DFT-r2SCAN predicts that Ti substituting for Si at the coincidence interface of C54 TiSi2(001) with Ti-terminated TiN(111) (one antisite atom per 1.38 nm², matched at 7:19 surface cells, rotated by 4.2°, TiN strained by -3.1% and -3.6%, with a the shortest axis and c the longest) (remark: not checked against measurements; an idealized interface, with no sites tried inside the TiN; a lower, rearranged form isn't counted; may not be fully relaxed; the host has moments that may be an artifact; the interface was relaxed in a higher electronic state; the conductor would break within itself first) has a ΔE_seg^s, bulk TiSi2 substitutional site → TiSi2 fracture surface, antisite atom (negative if segregation is favored) of -1.62 eV. DFT-r2SCAN predicts that Al substituting for Ti at the coincidence interface of C54 TiSi2(001) with Si-terminated 3C-SiC(111) (interfacial area of 0.59 nm² per solute, 3:7 surface-cell matching, rotated 10.7°, strains of 1.6% and 1% applied to SiC, a the shortest and c the longest lattice axis) (remark: not checked against measurements; an idealized interface, with no sites tried inside the SiC; includes a transfer of charge that parted faces wouldn't have) has an E_seg^surf for solute left on SiC after separation (reference: substitutional site in bulk TiSi2, negative if bound) of -1.86 eV.